Calculated properties

compound; case; method; remark; result
amorphous-phase InGaZnO₄; "In atom (bonded to 5 O; 3.17 Å from the defect) at interstitial H (charge -1; as H on metal; nearest metals Zn at 1.7 Å, Zn at 1.8 Å, In at 2.2 Å, Zn at 2.5 Å and In at 3.2 Å)"; DFT-r2SCAN; "not checked against measurements; a learned potential made the glass; usually not the lowest form at this charge; without the cell's charged background, about 0.2 eV higher per unit of positive charge; with the core hole its sign may differ"; "initial-state In 1s binding energy relative to the average for indium in the defect-free film 0.32 eV; In 1s BE shift (initial state only, same atom, defective minus pristine) 0.05 eV"
surface reaction MoO₂F_ads → MoO₂_ads + F_ads on single-crystal Mo(111); -; harmonic transition-state theory on r2SCAN+rVV10//rev-vdW-DF2; "the same calculation in rev-vdW-DF2 missed its lab check on barriers; the saddle has no imaginary mode on a rigid slab"; "log10 of the forward rate coefficient in s⁻¹ at 200 °C 9.0; log10 of the forward rate coefficient in s⁻¹ at 300 °C 9.7; log10 of the forward rate coefficient in s⁻¹ at 400 °C 10.3; log10 of the site-normalized backward rate constant in s⁻¹ at unit coverages, 300 °C 12.1"
hydroxylated monoclinic ZrO2(-111), with 4.5 bridging OH per nm²; "reaction O-H* + Hf(NMe2)4 → O-Hf(NMe2)3* + HNMe2 (Hf(NMe2)4 = tetrakis(dimethylamido)hafnium) at a full inhibitor layer of (dimethylamino)trimethylsilane (bound by SiMe3(NMe2) + H* → SiC3H9* + C2H7N; 3.0 per nm²), 1.33 nm² cell"; HSE06-D3(BJ)//r2SCAN+rVV10; "not checked against measurements; from a constrained structure, not a true saddle"; "ΔE_TS (vs. separated reactants) 3.09 eV; ΔE‡ (from the adsorbed state) 3.87 eV; change in transition-state energy on inhibition, inhibited minus uninhibited, most favourable site on each surface 5.79 eV"
interstitial H in the GeO₂/Ge(001) interface region; depth 4.2 Å in Ge (interface 1), bonded to 2 Ge in charge state +1 and to 1 Ge in charge state -1; TASK; "one site in one model; a metastable level in HSE06; its rebonding leaves an atom further out short of a bond; the same calculation in HSE06 missed its lab check"; Fermi energy relative to the Ge VBM at which charge states 0 and -1 are equally stable 0.35 eV